## monoclinic hafnium oxide, Sc substituting for Hf, net magnetization 1 μB (q = 0), 0 μB (q = -1)
DD-r²SCAN results
remark: the same atoms are lower as another defect; the host also self-traps holes; such values missed their lab check
vertical photoionisation energy for hole release from charge state 0: 2.44 eV

## β-silicon nitride, Fe in an interstitial position, net magnetization 2 μB (q = -2), 1 μB (q = -3)
DD-r²SCAN results
remark: the same atoms are lower as another defect; may be a broken-symmetry spin state; such values missed their lab check
vertical photoionisation energy for electron release from charge state -3: 1.49 eV
vertical emission energy for radiative capture of a hole by the defect in charge state -3: 5.47 eV